Calculated properties

crystal  case  functional  remark  binding energy (positive if bound) relative to 2 separate atoms of interstitial F 5.3 Å into the Si (Fermi level at the VBM of Si) [eV]  binding energy (positive if bound) relative to 2 separate atoms of interstitial F 5.3 Å into the Si (Fermi level at mid-gap of Si) [eV]  binding energy (positive if bound) relative to 2 separate atoms of interstitial F 5.3 Å into the Si (Fermi level at the CBM of Si) [eV]
regular Si-Si bond with added 2 F near the interface of Si4O5N2 on Si(001)  1.0 Å on the silicon side of interface no. 1  DFT (r2SCAN)  one site in one model; not checked against measurements  2.84  3.60  3.97